1. Nb diffusion along the Σ13 (431)[-111] symmetric tilt grain boundary in bcc Mo: DFT-PBEsol (remark: the same calculation in r2SCAN missed its lab check) total activation energy for diffusion along [-111] 3.19 eV, total activation energy for diffusion along [2-57] 3.45 eV, change in diffusion activation energy from bulk to boundary (direction of lowest activation energy) -1.06 eV, activation energy in the easiest direction minus the bulk value, plus the segregation energy -1.34 eV
2. diffusion of Sn along the Cu(111)–Ti(0001) coincidence boundary, near-coincidence match 4:3, rotated through 30°, Ti layer strained in plane by -0.6% and -0.6%: DFT (r2SCAN) (remark: this method missed its lab check; an idealized interface; may depend on the cell's width) total activation energy for diffusion along [-101] 1.13 eV, total activation energy for diffusion along [1-21] 1.13 eV, change in diffusion activation energy from bulk to boundary (direction of lowest activation energy) -0.55 eV, activation energy in the easiest direction minus the bulk value, plus the segregation energy -0.80 eV
3. Cl migration along the coincidence-lattice interface of Ir(111) with Si-terminated 3C-SiC(111), 4:3 surface unit cells, twist angle 30°, in-plane strain in SiC of 1.9% and 1.9%: RPBE (remark: the same calculation in r2SCAN missed its lab check; an idealized interface) total activation energy for diffusion along [-101] 3.45 eV, total activation energy for diffusion along [1-21] 3.45 eV, change in diffusion activation energy from bulk to boundary (direction of lowest activation energy) 0.47 eV, activation energy in the easiest direction minus the bulk value, plus the segregation energy -1.78 eV
4. S diffusion in bulk Ir: r²SCAN+rVV10 (remark: the same calculation in r2SCAN missed its lab check) total activation energy for diffusion 2.93 eV